Within HSE06 ΔSCF on r2SCAN+rVV10 geometries, a surface O atom (bonded to 2 Hf; 0.8 Å below the adsorbate-free surface's top heavy atom) beside reacted hexafluorobutadiene (turned into C4HF6 (with H from the slab, on Hf and O)) on hydroxylated monoclinic HfO2(001), with 7.6 bridging OH per nm² (coverage 0.95 per nm²) (remark: its lab check passed, but had no case like this; other products may be lower) is found to have an O 1s core-level binding energy (CLBE, from the surface's pre-adsorption vacuum level, aligned to one measured peak) of 534.13 eV and an EB(O 1s) − EB(substrate O 1s) of -1.18 eV.
Within r2SCAN with HSE06 band edges, Ni on Nb's site in B-Nb2O5 (C2/c) (in the growth that favours it most, with chemical potentials relative to the elements of -1.73 eV for Ni and -7.36 eV for Nb) (remark: not checked against measurements) is found to have a charge-state +3 formation energy (EF at the VB maximum) of 0.60 eV, a charge-state +2 formation energy (EF at the VB maximum) of 1.41 eV, a charge-state +1 formation energy (EF at the VB maximum) of 2.69 eV, a charge-state 0 formation energy (EF at the VB maximum) of 4.09 eV, a charge-state -1 formation energy (EF at the VB maximum) of 5.49 eV and a charge-state -2 formation energy (EF at the VB maximum) of 7.28 eV.
A Mn_i center in cuprite Cu2O (best-case growth conditions for incorporation, μ_Mn = -3.22 eV with the elemental standard state as zero) was studied in r2SCAN with HSE06 band edges (remark: a lower state may be missing; not checked against measurements), where its charge-state +2 formation energy (EF at the VB maximum) equals 2.59 eV.
Within CCSD(T)//ωB97X-D3(BJ), the gas-phase dissociative electron attachment e⁻ + ScH(NMe2)2 → ScH(NMe2) + NMe2⁻ (remark: not checked against measurements) is found to have a thermochemical onset at 0 K of 3.53 eV.
A Ga atom (bonded to 4 O at 1.82 to 1.88 Å) in a-GaZnO (Ga:Zn = 1:2) (defect-free, melt-quenched sample 5) was studied in r2SCAN with semicore states (remark: such values missed their lab check; a learned potential made the glass), where its ⁷¹Ga quadrupole coupling constant (C_Q) equals 14.6 MHz.
Within r2SCAN+rVV10, Ag_6 cluster on monolayer MoSe2 (most stable configuration found, no reaction with the surface) (remark: this method missed its lab check; the program warned about an electronic state) is found to have an energy cost of splitting off one atom as an isolated adatom of 1.97 eV.
substitutional Mg on an Hf site near the amorphous HfO2/amorphous InGaZn4O7 interface (0.7 Å deep in the a-HfO2 layer measured from interface 1, bonded to 5 O) was studied in r²SCAN (remark: one site in one model; involves a charge at which the stack's own anions bond to each other; not converged with the cell's size; the same calculation in HSE06 missed its lab check), where its effective U for charge state +1 equals -0.16 eV and its effective U for charge state -1 equals -0.02 eV.
Within r2SCAN ΔSCF, an added N atom (bonded to 2 Si at 1.64 to 1.67 Å and 1 Ti at 1.98 Å; 1.9 Å into the amorphous SiO2 from the electrode's outer plane) at N on O's site (1.9 Å into the amorphous SiO2 from the electrode's outer plane) in a stack of amorphous SiO2 capacitor with TiN(001) electrodes and 1.7 excess O atoms per nm² (remark: atoms' shifts narrowly missed their lab check; one small model of the interface) is found to have a N 1s core-electron binding energy (CEBE) from the Fermi level, with one-line calibration to experiment of 396.22 eV and a N 1s binding energy shift with respect to the average peak position within the electrode without the defect of -1.01 eV.
Within r2SCAN-D4/SMD//B3LYP-D4, the aqueous cleavage of the Si-O bond of Si(OSiH3)F2-OSiH3 (a cluster model of SiO2) by acid hydrolysis with H3O⁺ (2 further explicit waters, etchant at 1 mol/L, associative path) (remark: this method missed its lab check; probably too high, as the hydronium must stay beside the bond) is found to have a ΔG‡ for Si-O cleavage with H transfer via TS3 measured from the separated reactants at 25 °C of 83.6 kJ mol⁻¹ and a G(product complex) − G(separated reactants) at 25 °C of 51.1 kJ mol⁻¹.
Within HSE06, an N dangling bond backed by two Si in which S replaces the N, near the interface of Si2N2O on Si(001) (depth in a-Si2N2O = 0.4 Å, relative to interface 1) (remark: one site in one model; a metastable level; the defect moves or rebonds away from this site; a nearby site is lower; a lower state of another sort isn't counted; includes a wider rearrangement of the stack; its depth differs with its charge; this method missed its lab check) is found to have a defect level (+2/+1) above EV of silicon of 0.83 eV.
Within r2SCAN+rVV10, InMe3 adsorbed on Ge(100)-(2×1), with one SH and one H on each dimer, and every SH on the same side of the row (molecular adsorption, coverage 0.78 nm⁻²) (remark: at best metastable, as a reacted form is lower in r2SCAN+rVV10) is found to have an adsorbate net charge from Bader analysis of -0.07 e and a VL shift upon adsorption of 0.22 eV.
Within r2SCAN+rVV10, octafluorocyclobutane adsorbed on fluorinated monoclinic ZrO2(-111), with 18.0 F per nm² (coverage 0.75 per nm², intact) (remark: the surface is metastable, as it has a lower form) is found to have an adsorption-induced deformation energy of the surface of 0.04 eV, a ΔE_def of the adsorbate of 0.02 eV, an interaction energy of the deformed adsorbate and surface of -0.56 eV and a nonlocal dispersion component of E_ads of -0.35 eV.
Within r²SCAN, an O atom (bonded to 1 Ga and 3 Zn; to 1 Ga and 2 Zn without the defect; 3.87 Å from the defect) at an O vacancy (charge 0; the missing O was bonded to 1 Ga and 3 Zn; nearest metals Ga at 1.6 Å, Zn at 1.7 Å, Zn at 2.6 Å, Zn at 2.8 Å and Ga at 3.2 Å) in a-GaZnO (Ga:Zn = 1:5) (remark: not checked against measurements; a learned potential made the glass; with the core hole its sign may differ) is found to have an initial-state O 1s binding energy relative to the average for oxygen in the defect-free film of 0.11 eV and a defect-induced initial-state shift in the O 1s binding energy of the same atom of 0.27 eV.
A C atom (bonded to 2 H, C and Al; one of 3 alike) of intact adsorbed AlEt3 on NH/TiN(111) (1 ML, bulk-continuation N sites) (θ = 1.08 nm⁻²) was studied in r2SCAN+rVV10 (remark: an idealized termination), where its bond length d(C-H) equals 1.10 Å, its d_C-C equals 1.53 Å, its bond length d(C-Al) equals 2.01 Å and its Δz above the uppermost heavy atom of the adsorbate-free surface equals 3.0 Å.
Within HSE06 on r2SCAN+rVV10 geometries, Mg/Ti co-substituted wurtzite AlN with cation-site fractions of 8.33% Mg and 8.33% Ti (Al40Mg4Ti4N48 SQS (one configuration), (0001) film strained biaxially by -1%, homogeneous +P to -P or reverse switching through the layered hexagonal structure) (remark: not checked against measurements) is found to have a polarization reversal barrier of 391.3 meV per formula unit.
Within rev-vdW-DF2 with spin-orbit coupling, monolayer CdCl2 on monolayer HfSe2 in antiparallel AbC BaC stacking (stacking sequence read from the bottom up, capital letters denote anions, lattice-matched by strain) (remark: not checked against measurements) is found to have a VBM at Γ relative to the vacuum level above of -5.527 eV, a layer-projected weight of the valence band maximum (VBM) on layer 1 from the bottom of 100 %, a layer-projected weight of the valence band maximum (VBM) on layer 2 from the bottom of 0.00 %, a M-point conduction-band minimum (CBM) measured from the upper-surface vacuum level of -5.117 eV, a layer 1 contribution to the CBM (layers counted from the bottom) of 100 % and a layer 2 contribution to the CBM (layers counted from the bottom) of 0.00 %.
Within PBE0-D3(BJ)/SMD//B3LYP-D4, H3PO4-induced splitting of Si(OH)2F-OSi(OH)3 (SiO2 model cluster) at its Si–O bond under aqueous conditions (with 1 additional explicit H₂O, etchant 1 mol/L, alternative associative mechanism, not the lowest-barrier path found) (remark: this method missed its lab check) is found to have a Δ‡G at 25 °C (greatest increase from the reactants or any preceding local minimum) of 55.0 kJ mol⁻¹.
An O atom (bonded to 2 In and 1 Ga at 1.81 to 2.15 Å) in a-InGaO (In:Ga = 1:5) (defect-free, melt-quenched sample 5) was studied in LAK on r2SCAN geometries (remark: such values missed their lab check; a learned potential made the glass; the sign means little, as η is near 1), where its ¹⁷O C_Q equals -3.63 MHz.
Within r²SCAN, the recoil ejection of SiBr from the surface of Si(100)-(2×1), with one H on each dimer atom, then modified (H replaced by Br: 3.4 per nm²) (kick along the outward normal to the group SiBr as a whole, which has 3 Si-Si bonds to the surface and whose Si lies 2.07 Å below the highest atom, 1.18 nm² cell at 0 K) is found to have a mean length of the Si-Si bonds anchoring it to the surface, before the kick of 2.37 Å, a pre-kick Si-Br bond length in the group of 2.24 Å and a net Bader charge on the group before the kick of -0.15 e.
interstitial C near SiO2 on the (0001)/(000-1) faces of 4H-SiC, model 3 (1.5 Å into the 4H-SiC from interface 1, the Si face, (0001), of 4H-SiC against SiO2, bonded to 2 C + 1 Si at charge +2, bonded to 1 C + 3 Si at charge -2) was studied in TASK (remark: one site in one model; the defect moves or rebonds away from this site; its depth differs with its charge; the same calculation in HSE06 missed its lab check), where its effective U for charge state +1 equals 1.65 eV and its effective U for charge state 0 equals 0.98 eV.
Within r2SCAN+rVV10, the reaction Si-O + H2 → Si-H + H-O of one molecule with one Si-O bond in amorphous SiO2 of ordinary density, built by bond switching (at one 1.64 Å bond picked for a low product, with the attacked Si bonded to 4 O, and the leaving O to 2 Si at an angle of 143° to the bond, with the molecule beside it, before it reacts) (remark: the glass is a bond-switching model) is found to have a r(Si_attacked–O_leaving) of 1.64 Å, a distance of the molecule's attacking hydrogen atom from the attacked silicon atom of 4.10 Å, a H–H separation between the attacking and transferring atoms of the molecule of 0.75 Å and an O···H distance (leaving atom to transferred atom) of 5.42 Å.
An O atom (bonded to 3 In and 1 Ga; 2.44 Å from the defect) at an O vacancy holding two H (charge 0; as two H on metals; the missing O was bonded to 1 In and 2 Ga; nearest metals Ga at 2.0 Å, Ga at 2.1 Å, In at 2.4 Å, In at 2.9 Å and Ga at 3.6 Å) in amorphous In-Ga oxide (In:Ga = 2:1) was studied in LAK on r2SCAN geometries (remark: such values missed their lab check; a learned potential made the glass; the sign means little, as η is near 1), where its ¹⁷O C_Q equals 3.16 MHz.
Within a mean-field microkinetic model on RPBE//rev-vdW-DF2 (worse than guessing on published processes), thermal ALD of CoSi2 on Co/Si-terminated CoSi2(110) from Co(iPr-amd)2, then SiHCl3, then H2 (doses: 10 Pa for 2 s then 100 Pa for 10 s then 100 Pa for 10 s, with 5 s purges, iPr-amd: N,N'-diisopropylacetamidinate) (remark: this model missed its lab check; the precursor already loosens a ligand as it lands; the model has no sink for the precursor's carbon, so any that stays limits growth; some by-products' volatility is assumed; the precursor may be bound too weakly, as this method favours another spin; no growth of CoSi2; that may be false, as this functional puts deposition too far uphill; not yet steady) is found to have a net growth per cycle of cobalt at a deposition temperature of 200 °C of -0.0070 atoms/nm² and a net growth per cycle of silicon at a deposition temperature of 200 °C of -0.014 atoms/nm².
Within r2SCAN molecular dynamics, the recoil ejection of Sr from the surface of bare tetragonal SrTiO3(001), SrO-ended (single trajectory, Sr bonded to 8 O atoms of the slab and 0.19 Å lower than the highest atom, given 11.77 eV of kinetic energy along the outward normal, 1.21 nm² supercell, T = 0 K) is found to have a restoring force on the strontium atom at t = 102.47 fs of 1.39 eV/Å, a restoring force on the strontium atom at t = 132.47 fs of 0.98 eV/Å and a restoring force on the strontium atom at t = 171.47 fs of 0.41 eV/Å.